{"compound": "ordered In0.5Ga0.5BP2", "space_group": "No. 38", "method": "r2SCAN", "lattice constant a [Å]": 3.538, "unit-cell parameter b [Å]": 7.101, "unit-cell edge length c [Å]": 10.71}